Relaxed structures from a DFT study of SiH3(NMe2) adsorbed on hydroxylated tetragonal SrTiO3(001), SrO-ended, with 3.3 OH that bridge two Sr and 3.3 lattice OH per nm²

They can include metastable forms and reference structures, such as a clean host or a free molecule. Learned potentials proposed many of the starting structures, and made any amorphous part.

A slab (C2H25NO64SiSr24Ti16), relaxed in r2SCAN+rVV10 with the first 52 atoms held:
133
Lattice="11.0046 0 0 0 11.0046 0 0 0 34" pbc="T T F"
H 7.202 3.811 5.001
H 1.052 4.454 5.002
H 1.699 9.312 5
H 6.559 9.95 5.001
O 7.132 3.881 5.954
O 1.125 4.382 5.954
O 1.627 9.383 5.953
O 6.628 9.88 5.954
H 8.071 2.937 6.75
H 2.567 8.441 6.75
H 5.689 10.823 6.749
H 0.185 5.322 6.752
O 5.189 0.32 7.47
O 8.568 2.433 7.471
O 10.689 5.822 7.472
O 3.065 7.939 7.47
Sr 2.659 0.046 7.571
O 10.838 0.168 7.592
O 2.918 2.586 7.591
Sr 0.096 2.71 7.569
Sr 5.461 2.849 7.569
Sr 2.797 5.41 7.571
Sr 8.16 5.549 7.572
O 5.336 5.67 7.591
O 8.421 8.091 7.593
Sr 5.598 8.211 7.57
Sr 10.963 8.352 7.569
Sr 8.299 10.91 7.571
O 6.912 4.096 9.231
O 1.341 4.164 9.23
O 1.41 9.598 9.231
O 6.843 9.667 9.232
Ti 10.989 0.018 9.427
O 6.875 1.38 9.446
Ti 2.769 2.735 9.428
O 9.629 4.127 9.438
Ti 5.487 5.519 9.428
O 1.373 6.882 9.445
Ti 8.273 8.237 9.431
O 4.128 9.629 9.438
Ti 5.491 0.014 9.511
O 1.373 1.379 9.488
Ti 8.268 2.739 9.513
O 4.128 4.127 9.488
Ti 10.993 5.516 9.513
O 6.875 6.882 9.488
Ti 2.765 8.243 9.513
O 9.63 9.63 9.49
O 4.135 1.363 9.721
O 9.615 1.387 9.721
O 4.112 6.889 9.72
O 9.636 6.866 9.723
Sr 2.722 0.059 11.444
Sr 5.472 2.798 11.436
O 2.589 2.882 11.436
O 8.123 2.901 11.412
O 5.647 5.348 11.414
O 0.146 5.357 11.426
Sr 2.787 5.443 11.442
Sr 8.211 5.536 11.431
Sr 5.565 8.212 11.42
Sr 10.959 8.286 11.445
O 8.124 8.414 11.419
O 2.632 8.451 11.447
O 5.588 10.826 11.431
Sr 8.275 10.955 11.438
Sr 0.048 2.727 11.451
O 0.155 10.864 11.483
O 4.119 1.329 13.188
O 9.602 1.348 13.181
O 4.119 6.918 13.17
O 9.627 6.871 13.184
Ti 5.533 0.021 13.35
O 6.856 1.385 13.317
Ti 8.289 2.763 13.347
O 4.135 4.13 13.321
O 6.875 6.858 13.305
Ti 0.007 0.019 13.407
O 1.347 1.405 13.444
O 9.636 4.121 13.359
Ti 0.004 5.504 13.362
Ti 5.489 5.507 13.404
O 1.355 6.903 13.361
Ti 8.257 8.231 13.429
Ti 2.745 8.261 13.355
O 9.643 9.617 13.421
Ti 2.788 2.733 13.46
O 6.844 9.643 13.52
O 6.914 4.099 13.596
O 1.355 4.184 13.642
O 1.405 9.644 13.615
O 4.124 9.627 13.62
Sr 5.533 8.16 15.203
O 8.51 2.486 15.315
O 3.021 2.654 15.268
Sr 5.534 2.87 15.324
Sr 2.821 5.373 15.331
Sr 8.14 5.565 15.298
O 5.354 5.654 15.255
O 8.22 8.106 15.279
Sr 10.962 8.31 15.266
Sr 8.297 10.943 15.258
Sr 2.708 0.065 15.375
O 10.856 0.114 15.392
O 5.655 0.348 15.434
Sr 0.132 2.725 15.433
O 10.662 5.787 15.374
O 2.719 7.861 15.413
H 8.074 2.976 16.095
H 0.185 5.352 16.127
H 3.055 8.46 16.11
H 5.238 10.754 16.106
O 4.286 9.594 16.825
O 7.196 3.898 16.929
O 1.169 4.51 16.918
H 1.306 1.147 16.998
O 1.069 9.737 17.019
Si 0.03 0.207 17.255
H 10.194 1.518 17.28
N 9.417 10.221 17.518
H 8.215 0.957 17.75
H 10.251 8.276 17.788
H 4.265 9.662 17.782
H 7.329 3.784 17.872
H 1.095 4.377 17.864
H 1.438 9.5 17.874
C 9.545 8.97 18.25
C 8.417 11.003 18.243
H 8.58 8.452 18.312
H 7.472 10.445 18.331
H 0.313 0.225 18.77
H 8.745 0.255 19.264
H 9.909 9.131 19.28

A slab (C2H25NO64SiSr24Ti16), relaxed in r2SCAN+rVV10 with the first 52 atoms held:
133
Lattice="11.0046 0 0 0 11.0046 0 0 0 34" pbc="T T F"
H 7.202 3.811 5.001
H 1.052 4.454 5.002
H 1.699 9.312 5
H 6.559 9.95 5.001
O 7.132 3.881 5.954
O 1.125 4.382 5.954
O 1.627 9.383 5.953
O 6.628 9.88 5.954
H 8.071 2.937 6.75
H 2.567 8.441 6.75
H 5.689 10.823 6.749
H 0.185 5.322 6.752
O 5.189 0.32 7.47
O 8.568 2.433 7.471
O 10.689 5.822 7.472
O 3.065 7.939 7.47
Sr 2.659 0.046 7.571
O 10.838 0.168 7.592
O 2.918 2.586 7.591
Sr 0.096 2.71 7.569
Sr 5.461 2.849 7.569
Sr 2.797 5.41 7.571
Sr 8.16 5.549 7.572
O 5.336 5.67 7.591
O 8.421 8.091 7.593
Sr 5.598 8.211 7.57
Sr 10.963 8.352 7.569
Sr 8.299 10.91 7.571
O 6.912 4.096 9.231
O 1.341 4.164 9.23
O 1.41 9.598 9.231
O 6.843 9.667 9.232
Ti 10.989 0.018 9.427
O 6.875 1.38 9.446
Ti 2.769 2.735 9.428
O 9.629 4.127 9.438
Ti 5.487 5.519 9.428
O 1.373 6.882 9.445
Ti 8.273 8.237 9.431
O 4.128 9.629 9.438
Ti 5.491 0.014 9.511
O 1.373 1.379 9.488
Ti 8.268 2.739 9.513
O 4.128 4.127 9.488
Ti 10.993 5.516 9.513
O 6.875 6.882 9.488
Ti 2.765 8.243 9.513
O 9.63 9.63 9.49
O 4.135 1.363 9.721
O 9.615 1.387 9.721
O 4.112 6.889 9.72
O 9.636 6.866 9.723
Sr 2.732 0.049 11.436
Sr 0.037 2.744 11.446
Sr 5.471 2.803 11.436
O 2.58 2.903 11.427
O 8.124 2.89 11.416
O 0.164 5.369 11.427
O 5.652 5.355 11.422
Sr 2.782 5.456 11.435
Sr 8.2 5.531 11.438
Sr 5.547 8.22 11.432
Sr 10.957 8.272 11.434
O 2.603 8.411 11.439
O 8.103 8.428 11.427
O 5.635 10.841 11.428
Sr 8.259 10.965 11.448
O 0.172 10.836 11.472
O 4.133 1.364 13.147
O 9.648 6.879 13.146
O 9.648 1.364 13.168
O 4.113 6.901 13.18
O 4.127 4.14 13.333
O 6.87 6.88 13.333
Ti 2.732 8.257 13.347
Ti 5.496 0.021 13.362
Ti 10.987 0.018 13.363
O 1.379 1.368 13.411
O 6.88 1.385 13.354
Ti 8.251 2.736 13.363
Ti 2.758 2.763 13.434
O 9.627 4.133 13.361
Ti 5.474 5.53 13.416
Ti 10.966 5.492 13.363
O 1.384 6.879 13.446
Ti 8.242 8.247 13.434
O 9.641 9.629 13.408
O 4.137 9.631 13.454
O 6.918 4.093 13.601
O 1.335 4.157 13.635
O 1.417 9.597 13.63
O 6.857 9.678 13.636
Sr 2.726 0.124 15.253
O 10.925 0.076 15.344
O 8.541 2.466 15.324
O 2.964 2.652 15.255
Sr 5.47 2.881 15.309
Sr 2.805 5.42 15.296
Sr 8.125 5.534 15.311
O 5.359 5.647 15.264
O 8.357 8.044 15.254
Sr 5.582 8.195 15.291
Sr 10.881 8.284 15.252
O 5.247 0.368 15.383
Sr 0.122 2.695 15.442
O 10.645 5.769 15.382
O 3.03 7.975 15.457
Sr 8.304 10.878 15.45
H 8.064 2.941 16.09
H 0.179 5.329 16.125
H 2.511 8.496 16.096
H 5.674 10.825 16.126
O 7.162 3.843 16.916
O 1.169 4.493 16.908
O 1.382 9.632 16.897
O 6.504 9.826 16.911
H 1.173 1.059 17.077
H 9.951 9.822 17.078
Si 0.036 10.966 17.127
H 9.918 1.079 17.272
H 7.295 3.708 17.856
H 1.106 4.435 17.863
H 1.496 9.487 17.852
H 6.554 9.885 17.866
N 0.238 10.749 18.941
H 1.763 1.174 19.184
H 9.61 9.447 19.166
C 0.813 0.881 19.635
H 0.149 1.769 19.619
C 10.044 10.328 19.64
H 9.266 0.112 19.658
H 0.997 0.636 20.687
H 10.273 10.077 20.682

A slab (C2H25NO64SiSr24Ti16), relaxed in r2SCAN+rVV10 with the first 52 atoms held:
133
Lattice="11.0046 0 0 0 11.0046 0 0 0 34" pbc="T T F"
H 7.202 3.811 5.001
H 1.052 4.454 5.002
H 1.699 9.312 5
H 6.559 9.95 5.001
O 7.132 3.881 5.954
O 1.125 4.382 5.954
O 1.627 9.383 5.953
O 6.628 9.88 5.954
H 8.071 2.937 6.75
H 2.567 8.441 6.75
H 5.689 10.823 6.749
H 0.185 5.322 6.752
O 5.189 0.32 7.47
O 8.568 2.433 7.471
O 10.689 5.822 7.472
O 3.065 7.939 7.47
Sr 2.659 0.046 7.571
O 10.838 0.168 7.592
O 2.918 2.586 7.591
Sr 0.096 2.71 7.569
Sr 5.461 2.849 7.569
Sr 2.797 5.41 7.571
Sr 8.16 5.549 7.572
O 5.336 5.67 7.591
O 8.421 8.091 7.593
Sr 5.598 8.211 7.57
Sr 10.963 8.352 7.569
Sr 8.299 10.91 7.571
O 6.912 4.096 9.231
O 1.341 4.164 9.23
O 1.41 9.598 9.231
O 6.843 9.667 9.232
Ti 10.989 0.018 9.427
O 6.875 1.38 9.446
Ti 2.769 2.735 9.428
O 9.629 4.127 9.438
Ti 5.487 5.519 9.428
O 1.373 6.882 9.445
Ti 8.273 8.237 9.431
O 4.128 9.629 9.438
Ti 5.491 0.014 9.511
O 1.373 1.379 9.488
Ti 8.268 2.739 9.513
O 4.128 4.127 9.488
Ti 10.993 5.516 9.513
O 6.875 6.882 9.488
Ti 2.765 8.243 9.513
O 9.63 9.63 9.49
O 4.135 1.363 9.721
O 9.615 1.387 9.721
O 4.112 6.889 9.72
O 9.636 6.866 9.723
Sr 2.705 0.034 11.434
Sr 0.051 2.722 11.437
Sr 5.471 2.799 11.433
O 2.6 2.904 11.421
O 8.091 2.889 11.427
O 0.132 5.368 11.416
O 5.673 5.354 11.427
Sr 2.781 5.452 11.437
Sr 8.214 5.51 11.447
Sr 5.52 8.207 11.433
Sr 10.999 8.294 11.447
O 2.619 8.422 11.427
O 0.149 10.836 11.428
O 5.651 10.853 11.439
Sr 8.301 10.988 11.435
O 8.081 8.428 11.472
O 9.612 1.38 13.147
O 4.124 6.896 13.146
O 4.143 1.36 13.18
O 9.612 6.896 13.168
O 1.385 1.378 13.333
O 4.127 4.118 13.332
Ti 5.512 10.996 13.346
Ti 0.011 0.01 13.434
O 6.874 1.384 13.448
Ti 2.778 2.727 13.415
Ti 8.282 2.756 13.363
O 9.634 4.127 13.361
Ti 5.494 5.494 13.433
Ti 10.997 5.512 13.363
O 1.377 6.875 13.353
O 6.875 6.89 13.409
Ti 2.748 8.227 13.363
Ti 8.27 8.239 13.364
O 9.618 9.633 13.411
O 4.121 9.635 13.453
O 6.923 4.104 13.635
O 1.339 4.167 13.601
O 1.401 9.587 13.635
O 6.841 9.669 13.631
Sr 2.67 0.061 15.292
O 10.902 0.214 15.254
O 2.894 2.612 15.264
Sr 0.128 2.721 15.31
Sr 5.445 2.836 15.292
Sr 2.782 5.374 15.312
O 5.291 5.605 15.254
O 10.719 5.795 15.323
Sr 5.529 8.131 15.252
O 8.328 8.176 15.344
Sr 8.377 10.98 15.253
O 8.616 2.492 15.383
Sr 8.129 5.56 15.446
O 3.009 7.889 15.382
Sr 10.951 8.383 15.447
O 5.223 0.284 15.456
H 8.072 2.927 16.125
H 0.189 5.316 16.09
H 2.579 8.435 16.125
H 5.745 10.77 16.096
O 7.08 3.761 16.91
O 1.087 4.413 16.917
O 1.749 9.433 16.907
O 6.878 9.637 16.895
H 7.072 7.2 17.084
Si 8.214 8.294 17.128
H 9.311 9.432 17.075
H 9.335 7.176 17.272
H 6.696 9.718 17.847
H 7.144 3.803 17.865
H 0.954 4.547 17.856
H 1.691 9.377 17.862
N 7.979 8.493 18.938
H 9.135 10.239 19.149
H 6.986 6.66 19.166
H 9.987 8.759 19.622
C 9 9.264 19.621
H 8.669 6.637 19.734
C 7.754 7.257 19.661
H 7.419 7.461 20.685
H 8.722 9.428 20.668

A slab (C2H25NO64SiSr24Ti16), relaxed in r2SCAN+rVV10 with the first 52 atoms held:
133
Lattice="11.0046 0 0 0 11.0046 0 0 0 34" pbc="T T F"
H 7.202 3.811 5.001
H 1.052 4.454 5.002
H 1.699 9.312 5
H 6.559 9.95 5.001
O 7.132 3.881 5.954
O 1.125 4.382 5.954
O 1.627 9.383 5.953
O 6.628 9.88 5.954
H 8.071 2.937 6.75
H 2.567 8.441 6.75
H 5.689 10.823 6.749
H 0.185 5.322 6.752
O 5.189 0.32 7.47
O 8.568 2.433 7.471
O 10.689 5.822 7.472
O 3.065 7.939 7.47
Sr 2.659 0.046 7.571
O 10.838 0.168 7.592
O 2.918 2.586 7.591
Sr 0.096 2.71 7.569
Sr 5.461 2.849 7.569
Sr 2.797 5.41 7.571
Sr 8.16 5.549 7.572
O 5.336 5.67 7.591
O 8.421 8.091 7.593
Sr 5.598 8.211 7.57
Sr 10.963 8.352 7.569
Sr 8.299 10.91 7.571
O 6.912 4.096 9.231
O 1.341 4.164 9.23
O 1.41 9.598 9.231
O 6.843 9.667 9.232
Ti 10.989 0.018 9.427
O 6.875 1.38 9.446
Ti 2.769 2.735 9.428
O 9.629 4.127 9.438
Ti 5.487 5.519 9.428
O 1.373 6.882 9.445
Ti 8.273 8.237 9.431
O 4.128 9.629 9.438
Ti 5.491 0.014 9.511
O 1.373 1.379 9.488
Ti 8.268 2.739 9.513
O 4.128 4.127 9.488
Ti 10.993 5.516 9.513
O 6.875 6.882 9.488
Ti 2.765 8.243 9.513
O 9.63 9.63 9.49
O 4.135 1.363 9.721
O 9.615 1.387 9.721
O 4.112 6.889 9.72
O 9.636 6.866 9.723
Sr 2.694 0.038 11.438
Sr 0.045 2.721 11.438
Sr 5.464 2.825 11.417
O 2.588 2.889 11.41
O 8.088 2.85 11.436
O 0.138 5.364 11.408
O 5.659 5.382 11.422
Sr 2.791 5.458 11.431
Sr 8.201 5.53 11.448
Sr 5.528 8.202 11.442
O 2.617 8.417 11.421
O 0.127 10.842 11.441
O 5.699 10.88 11.446
Sr 8.308 10.978 11.45
Sr 10.981 8.299 11.45
O 8.099 8.403 11.487
O 4.19 1.395 13.147
O 9.611 1.397 13.193
O 4.144 6.905 13.196
O 9.626 6.88 13.195
O 1.394 1.352 13.336
O 4.087 4.142 13.303
O 9.626 4.146 13.348
Ti 0.002 5.521 13.338
O 1.406 6.863 13.302
Ti 5.482 10.987 13.35
Ti 10.983 0.027 13.449
Ti 2.761 2.738 13.4
Ti 8.253 2.775 13.359
O 6.882 6.878 13.443
Ti 2.732 8.233 13.356
Ti 8.254 8.261 13.412
O 4.121 9.648 13.362
O 9.626 9.624 13.431
O 6.88 4.083 13.524
Ti 5.486 5.507 13.455
O 6.907 1.369 13.62
O 1.332 4.138 13.581
O 1.396 9.578 13.646
O 6.869 9.651 13.629
O 2.9 2.586 15.244
Sr 5.398 2.773 15.209
Sr 2.601 0.051 15.328
O 10.876 0.222 15.283
Sr 0.118 2.744 15.304
Sr 2.783 5.379 15.293
O 5.336 5.448 15.289
Sr 8.271 5.545 15.3
O 10.846 5.817 15.303
Sr 5.522 8.234 15.289
O 5.077 0.021 15.404
O 8.613 2.9 15.432
O 3.008 7.91 15.37
O 8.389 8.112 15.402
Sr 10.937 8.392 15.422
Sr 8.327 11 15.352
H 5.704 0.287 16.102
H 7.998 2.503 16.109
H 0.244 5.315 16.089
H 2.563 8.428 16.123
O 6.855 1.592 16.829
O 1.138 4.361 16.903
O 1.711 9.397 16.924
O 7.018 9.562 16.915
H 6.845 7.172 16.962
Si 8.084 8.106 17.254
H 9.392 8.988 17.343
N 9.013 6.491 17.636
H 6.932 1.587 17.785
H 11 7.233 17.843
H 6.725 9.881 17.771
H 1.054 4.471 17.851
H 7.248 5.339 17.872
H 1.645 9.333 17.878
C 8.187 5.558 18.396
C 10.219 6.718 18.412
H 8.721 4.613 18.56
H 10.65 5.769 18.749
H 7.757 8.271 18.754
H 10.021 7.331 19.308
H 7.893 5.957 19.382
